{"formula": "isolated N2 molecule on free-standing 1L h-BN with a 4-atom pore formed by removing one N and its three nearest neighbours, whose 6 rim atoms are each bonded to one H", "case": "bound by physisorption", "xc": "r2SCAN+rVV10", "shortest distance from the molecule's N to the sheet's N [Å]": 3.43, "N-N bond length in the molecule [Å]": 1.099, "largest displacement of an atom of the sheet [Å]": 1.49, "net spin moment [μB]": 0.00}